DFT results

At the PBEsol (partly with r2SCAN force constants) + T-matrix and Boltzmann transport level, a substitutional Be impurity at the C site in 3C-SiC (neutral, 2 unpaired electrons) (remark: the same calculation in r2SCAN missed its lab check; leaves out scattering by the defect's spin or reorientation; may not be converged in the phonon mesh; from a small supercell, whose images affect the defect strongly) shows a phonon thermal conductivity at room temperature and a defect density of 1 × 10¹⁷ cm⁻³ of 478 W/m-K, a lattice thermal conductivity at room temperature for a defect concentration of 1 × 10¹⁸ cm⁻³ of 444 W/m-K, a lattice heat conductivity for 1 × 10¹⁹ defects per cubic centimeter at room temperature of 317 W/m-K and a lattice heat conductivity for 1 × 10²⁰ defects per cubic centimetre at room temperature of 140 W/m-K.